DFT results

WGeSi2O8 (C2/m), +1% uniaxial strain parallel to [010]; DFT (PBE); strain energy per atom: 1.093 meV/atom; stress along the uniaxial loading direction (positive for tension): 3.724 GPa
sphalerite-type cadmium telluride, +1% uniaxial strain parallel to [111]; DFT (PBE); strain energy per atom: 0.544 meV/atom; stress along the uniaxial loading direction (positive for tension): 0.477 GPa
Bi3SbTe6, sheet, -3% biaxial strain in its plane; MACE-MPA-0+D3(BJ) (machine-learned potential); strain energy per atom: 13.53 meV/atom; mean in-plane 2D stress (positive = tensile): -2.323 N/m
ordered PbS0.2Te0.8 (I4/mmm), -1.5% uniaxial strain parallel to [100]; PET-OMAD-S (machine-learned potential); strain energy per atom: 0.748 meV/atom; stress along the uniaxial loading direction (positive for tension): -0.491 GPa